Computed values

crystal	symmetry	case	functional	remark	result
BaGaC3	P6/mmm	-	r2SCAN+rVV10	-	shear modulus G 49 GPa; elastic modulus 126 GPa
SrSi4O9	Ama2	-	a search for surface states (r2SCAN)	-	calculated extent of occupied surface states into the band gap 0.27 eV
PdAl2O4H	P63/mmc	-	r²SCAN	the magnetic order is undecided	site magnetic moment (max.) 0.09 μB; magnetic polarization J 0.00 T; magnitude of the spin polarisation P at the Fermi energy 0.00 %; energy by which FM order is favored over the best competing order 0.0 meV per magnetic atom
Ta12MoO33	#5	-	HSE06	-	calculated band gap E_g 3.7 eV
Cu15O8	#166	(40-41)-oriented surface	r²SCAN	-	workfunction 5.2 eV
RuSi2	Cmce	-	the study of doping limits (r2SCAN, against HSE06's band edges)	-	p-type doping limit relative to the valence band maximum -0.69 eV; n-type doping limit below the CBM 0.13 eV
Ti21W2O48	#16	-	r2SCAN+U	-	bulk modulus K 171 GPa
Y2WMoO6	P21/c	-	r2SCAN+U	-	density 7.43 g/cm³; formation energy with respect to competing phases 119 meV per atom
CaGd15Ti15SiO48	#1	-	r2SCAN+U	-	density 6.92 g/cm³; formation energy with respect to competing phases 19 meV per atom
ZrSn3O8	#31	-	HSE06	-	calculated E_g^dir 3.15 eV; calculated E_g (with SOC) 3.15 eV
LiAgZn4Al2O8	Pc	-	HSE06	-	calculated band gap E_g 2.9 eV
Ta2WAu	#129	-	GGA-PBEsol	-	formation energy per atom -0.1 eV atom⁻¹